Simulation summary

When an ultrathin sheet of cadmium bromide CdBr2 is calculated with r2SCAN, the electron effective mass m* is 0.39 m0.

We ran PBE on CsLiH4SO5 (Cm) (+1.5% biaxial strain in the (001) plane) and found that its electron effective mass m* is 1.05 m0.